Computed values

crystal; case; method; remark; lowest principal static permittivity; middle principal static permittivity; highest principal static permittivity
Ruddlesden-Popper-type Ca5Ti4O13; clamped (fixed-strain) response of stress-free Cmc2_1, a ≤ b on the ideal Ruddlesden-Popper axes, one domain, 0 K; LDA; "the same calculation in r2SCAN+rVV10 missed its lab check; functionals disagree over twofold along one direction; the cell is polar, so this may be a frozen ferroelectric's response"; 38.1; 117; 143
Cd-substituted perovskite CaTiO3 (1 Cd on Ca sites per 8 formula units); unstressed, Pm symmetry, axes ordered a ≤ b ≤ c (pseudocubic), single domain, 0 K, fixed strain; r2SCAN+rVV10 with PBEsol's Born charges and ε∞; "this method missed its lab check; the perovskite cell's tilts and polarity may come from its cation order; the cell is polar, so this may be a frozen ferroelectric's response; r2SCAN+rVV10 overestimates undoped CaTiO3's permittivity"; 132; 211; 214
BaTiO3 (perovskite, 8 f.u.) with 1 Zn-for-Ti and 2 Nb-for-Ti substitutions; Cm symmetry, lowest in energy of the configurations tested, zero-stress cell, axes a_pc ≤ b_pc ≤ c_pc, single domain at constant strain and 0 K; r2SCAN+rVV10 with PBEsol's Born charges and ε∞; "this method missed its lab check; the cell is polar, so this may be a frozen ferroelectric's response"; 35.5; 51.9; 118
(La, Al) co-substituted perovskite BaTiO3 (1 La on Ba sites and 1 Al on Ti sites per 8 formula units); constant-strain, single-domain values at 0 K for one stress-free quasirandom R3m structure, pseudocubic axes ordered a ≤ b ≤ c; LDA; "the same calculation in r2SCAN+rVV10 missed its lab check; the cell is polar, so this may be a frozen ferroelectric's response"; 137; 226; 226